First-principles data

Formula	Space group	Theory	Fractional change in magnetic moment per fractional change in volume	Bulk modulus B [GPa]
potassium ytterbium diselenide (KYbSe2)	R-3m, no. 166	r²SCAN+rVV10	-0.11	39.5